{"compound": "gas-phase reaction CH3CH2SH + cyclo[CH2SiH2CH2SiH2] → CH3CH2SSiH2CH2SiH2CH3", "system": "second reactant: a molecular model of a carbosilane ring of two Si; surface modeled: a low-k organosilicate", "method": "transition-state theory with Eckart tunneling on ωB97M-V//ωB97X-D3(BJ)", "remark": "not checked against measurements", "base-10 logarithm of the limiting high-pressure rate constant k∞ in cm³ molecule⁻¹ s⁻¹ at 100 °C": -38.8, "base-10 logarithm of the limiting high-pressure rate constant k∞ in cm³ molecule⁻¹ s⁻¹ at 200 °C": -33.8, "base-10 logarithm of the limiting high-pressure rate constant k∞ in cm³ molecule⁻¹ s⁻¹ at 300 °C": -30.5, "base-10 logarithm of the limiting high-pressure rate constant k∞ in cm³ molecule⁻¹ s⁻¹ at 400 °C": -28.2}
{"compound": "hydrogen interstitial close to the amorphous Al2O3/amorphous InGaZn4O7 interface", "system": "1.7 Å from interface 2 in a-InGaZn4O7, bonded to 1 O for q = +1 and to 2 Zn for q = -1", "method": "HISS", "remark": "one site in one model; its depth differs with its charge; the same calculation in HSE06 missed its lab check", "Hubbard U of the defect level, U_eff, with q = 0 as the middle charge state [eV]": -3.96}
{"compound": "clean (111)-oriented copper surface", "system": "one impact of a neutral 15 eV Ar atom, incident perpendicular to a 0 K slab, targeted 0.1 Å from the uppermost Cu atom, undeflected path passing 0.10 Å from a top Cu atom and 1.36 Å from one 2.1 Å below the top", "method": "PBEsol molecular dynamics", "remark": "not checked against measurements; one trajectory, not a mean", "number of substrate bonds left broken": 0.00}
{"compound": "free pair of neutral bromine and cesium atoms", "system": "lowest unrestricted SCF solution located", "method": "scalar-relativistic r²SCAN", "total spin squared ⟨S²⟩ at an interatomic distance of 0.7 Å": 2.00, "total spin squared ⟨S²⟩ at an interatomic distance of 0.8 Å": 2.00, "total spin squared ⟨S²⟩ at an interatomic distance of 0.9 Å": 2.00, "total spin squared ⟨S²⟩ at an interatomic distance of 1 Å": 2.00, "total spin squared ⟨S²⟩ at an interatomic distance of 1.1 Å": 2.00, "total spin squared ⟨S²⟩ at an interatomic distance of 1.2 Å": 2.00}
{"compound": "free pair of neutral bromine and tin atoms", "system": "state: lowest found, energy reference: free atoms", "method": "scalar-relativistic MP2", "remark": "not checked against measurements", "E_int at R = 1.5 Å [eV]": 24.60, "E_int at R = 1.6 Å [eV]": 15.29, "E_int at R = 1.8 Å [eV]": 4.445, "E_int at R = 2 Å [eV]": -0.544, "E_int at R = 2.2 Å [eV]": -2.651}
{"compound": "Ru (0001), bare", "system": "(1-ethyl-1,4-cyclohexadiene)(ethylbenzene)ruthenium adsorbed on a full inhibitor layer of acetylacetone (enol) (bound by Hacac → C5H7O2* + ½ H2; 2.5 per nm²), less one molecule per cell,, surface cell area 1.57 nm²", "method": "optB88-vdW//r²SCAN+rVV10", "remark": "not checked against measurements", "non-dissociative adsorption energy (negative if bound) [eV]": -1.35}
{"compound": "ionizing collision of an electron with a free BN molecule yielding N + B⁺ + 2e", "system": "parent molecule: boron mononitride", "method": "PBE0-D3(BJ)//ωB97X-D3(BJ)", "remark": "not checked against measurements", "0 K thermochemical threshold energy [eV]": 13.36}
{"compound": "aqueous conversion of [Cd(HO2)2(H2O)4] (octahedral, singlet, ligand bound by 2 O, protonated at O ×2) to [Cd(HO2)(H2O2)(OH)(H2O)2] (square pyramidal, singlet, ligand bound by 1 O and 1 OH, protonated at O ×2 and coordinated O)", "system": "balanced by liquid water; ligand, in any protonation state: peroxide", "method": "PBE0-D3(BJ)/SMD//B3LYP-D4 with no outer waters", "remark": "not checked against measurements", "ΔG⦵ at 25 °C [kJ/mol]": -12.7}
{"compound": "CH3CH(CH3)CH3 adsorbed on Al-terminated γ-TiAl(110)", "method": "detailed balance with unit sticking on r²SCAN+rVV10//rev-vdW-DF2", "remark": "the same calculation in rev-vdW-DF2 missed its lab check on binding energies; the slab's lower magnetic state isn't used", "log10 of the desorption rate constant in s⁻¹ at 200 °C": 12.2, "log10 of the desorption rate constant in s⁻¹ at 300 °C": 12.6, "log10 of the desorption rate constant in s⁻¹ at 400 °C": 12.8}
{"compound": "BaNi2P2", "space_group": "I4/mmm, no. 139", "system": "structure optimized with r2SCAN", "method": "r²SCAN + Boltzmann transport with a constant mean free path", "remark": "this method missed its lab check; the bands' parts of the mean Hall coefficient nearly cancel, so unequal scattering could change even its sign; so anisotropic that a polycrystal's value can lie far from the mean", "1/(e·abs(mean RH)) at 295 K [×10²² cm⁻³]": 10.8, "Hall mobility per nm of mean free path at 295 K [cm² V⁻¹ s⁻¹]": 0.552}
{"compound": "C-substituted anatase TiO2 (1 C on Ti sites per 8 formula units)", "system": "stress-free, space group P1, the ideal anatase cell's axes a ≤ b, single domain at 0 K and fixed strain", "method": "DFT-LDA", "remark": "the same calculation in r2SCAN+rVV10 missed its lab check; the cell is polar, so this may be a frozen ferroelectric's response", "⟨εs⟩": 31.3, "static dielectric tensor component εaa": 34.5, "b-axis static dielectric constant": 37.9, "static permittivity εc": 21.4}
{"compound": "lutetium-doped wurtzite GaN (8.33% of cation sites)", "system": "(0001) film, εxx = εyy = -3%, single SQS cell (Ga44Lu4N48), single ferroelectric domain", "method": "r2SCAN meta-GGA", "remark": "not checked against measurements", "stiffness coefficient C11 [GPa]": 370, "stiffness coefficient C12 [GPa]": 170, "stiffness coefficient C13 [GPa]": 119, "stiffness coefficient C33 [GPa]": 404, "stiffness coefficient C44 [GPa]": 79}
{"compound": "amorphous Hf2Si2O5N2", "system": "reaction Si-N + NH3 → Si-NH2 + H-N of one molecule with one Si-N bond, lowest found in a search over such bonds", "method": "rev-vdW-DF2 on r²SCAN+rVV10 geometries", "remark": "the same calculation in r2SCAN+rVV10 missed its lab check on reaction energies; a learned potential made the glass; the search is unsure in glasses with a metal", "ΔE_rxn (vs. free molecule + empty glass, negative = favourable) [eV]": -1.19}
{"compound": "Al3Ni5", "space_group": "Cmmm, no. 65", "system": "migration of a lattice Ni atom into a neighboring V_Ni site, Ni(2a) → Ni(4e) jump, distance 2.47 Å, fractional displacement (0.25, 0.25, 0), cell with a < b", "method": "GGA-PBEsol", "remark": "not checked against measurements", "saddle-point energy relative to the initial state [eV]": 1.25, "reverse migration barrier [eV]": 0.96}
{"compound": "dissociation of AlFCl2⁻ into AlFCl and Cl⁻ in the gas phase", "method": "ωB97M-V//ωB97X-D3(BJ)", "remark": "not checked against measurements", "dissociation energy at 0 K [eV]": 2.56}
{"compound": "monoclinic O2Zr", "system": "Ga_Zr defect, defect charge -1, concentration 1e20 cm⁻³, carrier-phonon scattering not included", "method": "r²SCAN + T-matrix and Boltzmann transport", "remark": "this method missed its lab check on dopants that give free carriers; the defect's scattering is probably a little low; the host's anharmonic force constants fit less well than usual", "average rate of phonon scattering by defects at 1.5 THz [ns⁻¹]": 1.9, "average rate of phonon scattering by defects at 2 THz [ns⁻¹]": 6.9, "average rate of phonon scattering by defects at 3 THz [ns⁻¹]": 74, "average rate of phonon scattering by defects at 4 THz [ns⁻¹]": 84, "average rate of phonon scattering by defects at 6 THz [ns⁻¹]": 74, "average rate of phonon scattering by defects at 8 THz [ns⁻¹]": 110}
{"compound": "Si2Ta", "space_group": "P6_222, no. 180", "system": "off-center O on the Ta site", "method": "LAK + defect scattering theory", "remark": "not checked against measurements", "orientationally averaged specific residual resistivity (dilute limit) [μΩ cm per at.%]": 72.8}
{"compound": "Pca2₁ Hf0.5Zr0.5O2 with 6.25% Ge on the cation sites", "system": "film constrained in plane to the (001) net of the polar phase, biaxially strained by -1%, own lowest-energy orientation, alloy modeled by one Hf15Zr15Ge2O64 SQS", "method": "r²SCAN+rVV10", "remark": "not checked against measurements", "energy difference from the polar Pca2_1 film, E − E_film(Pca2_1) [meV per formula unit]": 0.0}
{"compound": "cleavage of Rh(CH2CHCH2)2(CH2CCH2)* into Rh(CH2CHCH2)2* and CH2CCH2* on MnP-type RhSi(011) terminated by Si (axis convention b < a < c)", "method": "harmonic transition-state theory on optB88-vdW//rev-vdW-DF2", "remark": "the same calculation in rev-vdW-DF2 missed its lab check on barriers", "log10 kf(200 °C) in s⁻¹": 4.1, "log10 kf(300 °C) in s⁻¹": 5.5, "log10 kf(400 °C) in s⁻¹": 6.6, "lg(k_rev/s⁻¹) at 300 °C, site-normalised, unit coverages": 1.1}
{"compound": "gaseous Ru(C6H6)(C4H6)", "system": "name: (benzene)(butadiene)ruthenium", "method": "PBE0-D3(BJ)//ωB97X-D3(BJ)", "remark": "not checked against measurements; the ion is at best metastable", "adiabatic electron affinity Eea [eV]": -0.54, "anion vertical detachment energy [eV]": 0.29}
{"compound": "OZn", "space_group": "P6_3mc, no. 186", "system": "Ca substituting for Zn at the I1 intrinsic stacking fault on (0001), in the q = 0 charge state", "method": "r2SCAN meta-GGA", "remark": "not checked against measurements", "E_seg at the site nearest the fault plane, negative for binding [eV]": -0.017, "change in fault energy per 1% of sites, estimated for a dilute random solid solution [mJ/m²]": 1.3}
{"compound": "aqueous conversion of [Cu(C3H2O4)2(H2O)]³⁻ (T-shaped, singlet, ligand bound by 2 carboxyl O) to [Cu(C3H2O4)2(H2O)]³⁻ (tetrahedral, singlet, ligand bound by 3 carboxyl O)", "system": "ligand, in any protonation state: malonate", "method": "ωB97M-V/SMD//B3LYP-D4 with no outer waters", "remark": "not checked against measurements", "ΔG⦵ at 25 °C [kJ/mol]": 2.2}
{"compound": "anatase TiO2:La,Sb (1 La and 1 Sb at Ti sites, 8-formula-unit cell)", "system": "most stable of the configurations tested, unstressed, P1 space group", "method": "r²SCAN+rVV10", "remark": "not checked against measurements", "theoretical energy gap [eV]": 2.5}
{"compound": "gaseous W(PF3)2", "system": "name: bis(trifluorophosphine)tungsten", "method": "ωB97M-V//ωB97X-D3(BJ)", "remark": "a ground state's spin is unsure", "change in cation energy upon geometry optimization from the neutral structure [eV]": -0.67}